Computed values

| crystal | symmetry | case | functional | remark | calculated widest gap near the Fermi level [eV] | calculated gap between filled and empty levels [eV] | measured |
|---|---|---|---|---|---|---|---|
| monoclinic Nb1 O5 Ta1 | No. 11 | neutral missing Ta atom, 28-atom cell | GGA-PBE | doubtful: the moment doesn't fit the electron count, so bands are partly filled on this k-mesh | 0.931 | 0.000 | - |
| anatase-type ZrO2 | I41/amd | - | rSCAN | - | 4.467 | 4.467 | ZrO2 (phase not stated): band gap = 5.68 eV |
| tetragonal ordered Hf0.25Ti0.25Zr0.5O2 | No. 111 | neutral Hf-on-Zr antisite, 24-atom cell | HSE03 | - | 4.704 | 4.704 | - |
| Bi1 Sb1 Se1 Te2 | - | neutral missing Te atom (site 3 of 4) in a sheet, 20-atom cell | HSE06@PBE | - | 0.684 | 0.684 | - |